formula  space group  case  method  remark  result  observed
(331)-oriented YPd$_2$Sn surface  Fm$\bar{3}$m  -  DFT-r2SCAN  -  work function φ 3.31 eV  -
TiNb2B6  R-3m  -  DFT-r2SCAN  -  shear modulus G 238 GPa; Young's modulus (Y) 552 GPa  -
Cs$_2$Li$_2$SeS  C2/m  -  DFT-HSE06  -  calculated direct band gap 2.51 eV; calculated E$_g$^SOC 2.47 eV; ρ$_{calc}$ 3.21 g/cm^3; signed distance to the hull of all other phases (positive above) 196 meV atom⁻¹  -
TiMo$_2$B$_4$  Immm  -  DFT-r2SCAN  -  volume per atom 9.5 A^3/atom  -
Fe$_4$NiSi$_3$  P$\bar{3}$1m  -  DFT-r2SCAN  the magnetic order is undecided  magnetic moment per atom 0.00 μB per atom  -
TaTe$_2$  C2/m  -  r2SCAN+D4  -  ρ$_{calc}$ 8.99 g/cm^3; signed distance to the hull of all other phases (positive above) 21 meV atom⁻¹; N(E$_F$) 0.46 per eV per atom  TaTe2 (monoclinic, C2/m): density 9.4 g/cm³ (298 K)
orthorhombic BaNi$_2$P$_4$  -  -  DFT-r2SCAN  -  shear modulus G 55 GPa; Young's modulus (Y) 141 GPa  -
ZrAl$_8$C$_7$  R$\bar{3}$m  -  r2SCAN+rVV10  -  volume per atom 11.6 A^3/atom  -
Cs$_4$MgCd$_5$Te$_2$S$_6$  P2$_1$  -  r2SCAN+rVV10  -  magnetic moment per atom 0.00 μB per atom  -
Ni$_3$GaSi$_5$  Imm2  -  DFT-r2SCAN  -  ρ$_{calc}$ 5.42 g/cm^3; signed distance to the hull of all other phases (positive above) -11 meV atom⁻¹; cohesive energy 4.84 eV atom⁻¹; N(E$_F$) 0.16 per eV per atom  -
SnWO$_4$  P2$_1$3  start: r²SCAN  GW (G0W0@r2SCAN)  -  calculated band gap E$_g$ 5.76 eV  band gap 2.7 eV (β (cubic), direct, approximate)
(0001)-oriented RhZr$_2$N$_2$Se$_2$ surface  R$\bar{3}$m  -  DFT-r2SCAN  -  surface energy σ 0.70 J/m²  -
(10$\bar{1}$0)-oriented LaGd surface  P6$_3$/mmc  -  DFT-r2SCAN  -  work function φ 3.13 eV  -
Hf$_3$InB$_4$Bi  P3m1  -  DFT-r2SCAN  -  ρ$_{calc}$ 11.08 g/cm^3; signed distance to the hull of all other phases (positive above) 70 meV atom⁻¹; cohesive energy 6.11 eV atom⁻¹; N(E$_F$) 0.16 per eV per atom  -
Fe2Co3NiGaSi  Pmn21  -  DFT-r2SCAN  -  largest atomic magnetic moment 3.10 μB; magnetisation μ$_{0M}$ 1.46 T; spin polarization ratio at the Fermi energy (absolute value) 40 %; energetic preference for ferromagnetism over the lowest-lying alternative ordering 19 meV per magnetic atom  -
L21 Pd$_2$HfAl  -  -  DFT-r2SCAN  -  calculated band gap E$_g$ 0.00 eV  band gap 0 eV (L2_1, a metal, no gap)
Ca6Au2Si9  Fmmm  -  DFT-r2SCAN  -  volume per atom 22.0 A^3/atom  -
Co$_{15}$Ga$_{17}$  I4/mmm  -  DFT-r2SCAN  -  formation energy per atom -0.14 eV atom⁻¹  -
(20$\bar{2}$1)-oriented PtIn surface  P6/mmm  -  DFT-r2SCAN  -  surface energy σ 1.19 J/m²  -
(001)-oriented Sr$_2$MgSe$_3$ surface  Cmc2$_1$  -  r2SCAN+rVV10  -  surface energy σ 0.48 J/m²  -
Ag$_2$Ga$_3$AlO$_6$(OH)$_2$  Pm  -  DFT-r2SCAN  -  magnetic moment per atom 0.00 μB per atom  -
Li2HgCl4  Fd-3m  -  r2SCAN+rVV10  -  shear modulus G 7 GPa; Young's modulus (Y) 21 GPa  -
Ge$_{15}$OsO$_{32}$  C2  -  r2SCANh  the magnetic order is undecided  largest atomic magnetic moment 0.98 μB; magnetisation μ$_{0M}$ 0.05 T  -
(01$\bar{1}$5)-oriented Sc$_2$CuAl$_3$ surface  R$\bar{3}$m  -  DFT-r2SCAN  -  work function φ 3.83 eV  -